At the SevenNet-0 (machine-learned potential) level, the (101̄0) face of MgZr₆Bi₂ intermetallic in P6̄2m (13.5-Å-thick slab) shows a surface formation energy of 1.0 J/m^2.
According to HSE06, the ordered Mg₀.₂₅Cd₀.₇₅S₀.₂₅Te₀.₇₅(112̄0) surface in P3m1 (8.9-Å-thick slab) has a computed E_gap of 2.6 eV.
At the r²SCAN level, the (10-10) surface of Ti2Si in P-62m (5.9 Å film) shows a surface formation energy of 2.5 J/m^2.
According to OFR2, a Sb-for-Te substitution (Sb_Te) (site 2 of 2) in NbWSe₃Te in P3m1 (1 of 6 replaced) (remark: doubtful: it includes the strain energy of another functional's geometry) has a ΔE_sub of 1.3 eV.
According to PBEsol, a Gd-for-Nb substitution (Gd_Nb) in fergusonite yttrium niobate (1 of 4 replaced) has a cell parameter a of 7.291 Å, a b of 10.90 Å, a cell parameter along the c axis of 5.246 Å, a ⟨dNN⟩ (dopant site, 4-fold coordination) of 2.207 Å and a relative variation of the volume per atom of 2.425 %.
According to PBEsol+DMFT, iridium ruthenium oxide (IrRu₃O₈) in Immm has a largest screened d-shell local moment in the paramagnetic phase of 0.956 Bohr magnetons, a largest instantaneous d-shell magnetic moment of 1.797 Bohr magnetons and a quasi-particle mass in units of the bare band mass of 1.863.
According to MACE-MPA-0 (machine-learned potential), Lu4Te3O4 in C2/m has a formation energy from the elements of -2.7 eV atom⁻¹.
At the HSE06 level, neutral interstitial Cu (Cuᵢ) in NbMo₃SSe₇ in P3m1 (36-atom supercell) shows a N(E) within ~0.4 eV of EF of 0.195 states/eV per atom.